Formula, Space group, Method, Result, measured
Rb2LiDyBr6, #225, r2SCAN+rVV10, density ρ 4.27 g/cm³; decomposition energy (negative if stable) 11 meV per atom, -
ScInTe2, #166, DFT (r2SCAN), density ρ 5.59 g/cm³; decomposition energy (negative if stable) 25 meV per atom; cohesion energy 3.74 eV atom⁻¹; electronic DOS g(EF) 0.10 per eV per atom, -
BiAuO2, #166, DFT (r2SCAN), density ρ 9.87 g/cm³; decomposition energy (negative if stable) 140 meV per atom; cohesion energy 3.57 eV atom⁻¹, -
SrIn, #43, r2SCAN+rVV10, density ρ 4.98 g/cm³; decomposition energy (negative if stable) -27 meV per atom; cohesion energy 2.86 eV atom⁻¹; electronic DOS g(EF) 0.16 per eV per atom, -
RbScO2, R-3m, r2SCAN+rVV10, density ρ 4.66 g/cm³; decomposition energy (negative if stable) -44 meV per atom; cohesion energy 5.69 eV atom⁻¹, -
Al2Si2O7, #12, DFT (r2SCAN), density ρ 3.43 g/cm³; decomposition energy (negative if stable) 81 meV per atom; cohesion energy 6.38 eV atom⁻¹, Al2Si2O7 (metakaolinite): density = 2.6 g/cm³ (298 K)
TaNbC2, #166, DFT-PBEsol, density ρ 11.26 g/cm³; decomposition energy (negative if stable) 15 meV per atom; electronic DOS g(EF) 0.34 per eV per atom, -
Nb5Ge, #65, DFT (r2SCAN), density ρ 8.51 g/cm³; decomposition energy (negative if stable) 67 meV per atom; cohesion energy 6.20 eV atom⁻¹; electronic DOS g(EF) 0.70 per eV per atom, -